Simulation summary

Crystal; System; Theory; Remark; Result
bare TiN(100); "reaction [C6H5O3P]H* + MoCl5 → [C6H5O3P]MoCl4* + HCl at a full inhibitor layer of phenylphosphonic acid (bound by PhPO3H2 → PC6H6O3* + ½ H2; 4.5 per nm²), less one molecule per cell,, 1.78 nm² cell, gas at 10 Pa"; transition-state theory on r2SCAN+rVV10; "not checked against measurements; an unconfirmed saddle; each molecule is taken to wait as the bound ion; the adsorbed precursor is ionized, so this holds only at about one per cell; with estimated vibrations"; "log10 of the net rate per site in s⁻¹, ignoring competing reactions (250 °C) -9.8; log10 of the net rate per site in s⁻¹, ignoring competing reactions (400 °C) -5.2; log10 of the net rate per site in s⁻¹, ignoring competing reactions (550 °C) -2.8"
dried a-SiO2 with strained, exposed Si sites and 1.4 free OH/nm²; "HfCl4 adsorbed on a full inhibitor layer of (dimethylamino)trimethylsilane (bound by SiMe3(NMe2) → SiC3H9* + C2H6N*; 0.7 per nm²), 1.45 nm² cell, gas at 10 Pa"; transition-state theory on HSE06-D3(BJ)//r2SCAN+rVV10; "not checked against measurements; one patch of a glass that a learned potential made; the slab has a lower form; with estimated vibrations"; log10 of the equilibrium fractional coverage by the intact molecule, ignoring reactions (250 °C) -4.3
amorphous HfO2 film surface with an areal OH density of 6.7/nm²; reaction O-H* + ZnEt2 → O-ZnEt* + C2H6 (ZnEt2 = diethylzinc), 1.19 nm² cell, gas at 10 Pa; transition-state theory on ωB97M-V//r2SCAN+rVV10; "not checked against measurements; one patch of a glass that a learned potential made"; "Arrhenius activation energy of desorption of the gaseous product (250 °C) 0.22 eV; log10 of the rate constant of desorption of the gaseous product in s⁻¹ (250 °C) 12.5"
bare ruthenium(0001); "reaction Hf(NMe2)4 → C8H23HfN4* + H* (by C-H scission; Hf(NMe2)4 = tetrakis(dimethylamido)hafnium) at a full inhibitor layer of CF3C2H4SH (bound by CF3C2H4SH → C3H4SF3* + ½ H2; 5.7 per nm²), less one molecule per cell,, 1.57 nm² cell, gas at 10 Pa"; transition-state theory on rev-vdW-DF2//r2SCAN+rVV10; "not checked against measurements; an unconfirmed saddle; the reference layer relaxed to a lower form; with estimated vibrations"; "Arrhenius activation energy of the reaction from the adsorbed state (250 °C) 1.79 eV; log10 of the rate constant of the reaction from the adsorbed state in s⁻¹ (250 °C) -8.6; log10 of the reaction probability per collision (250 °C) -24.7"
bare tungsten(110); "SiH3(NSi2H6) adsorbed on a full inhibitor layer of aniline (bound by aniline → C6H6N* + ½ H2; 2.7 per nm²), less one molecule per cell,, 1.48 nm² cell, gas at 10 Pa"; transition-state theory on optB88-vdW//r2SCAN+rVV10; "not checked against measurements; with estimated vibrations"; log10 of the equilibrium fractional coverage by the intact molecule, ignoring reactions (250 °C) 0.0
bare copper(111); "reaction HfCp2Me2 → HfC11H13* + CH3* (HfCp2Me2 = bis(cyclopentadienyl)dimethylhafnium) at a full inhibitor layer of aniline (bound by aniline → C6H6N* + ½ H2; 5.4 per nm²), less one molecule per cell,, 1.48 nm² cell"; rev-vdW-DF2//r2SCAN+rVV10; "not checked against measurements; a surface atom is drawn up, over an unknown barrier; from a constrained structure, not a true saddle"; "transition-state energy (relative to the separated reactants) 4.09 eV; activation barrier (from the adsorbed state) 4.59 eV; shift of the transition-state energy by the inhibitor (inhibited less uninhibited surface, each at its best site) 4.03 eV"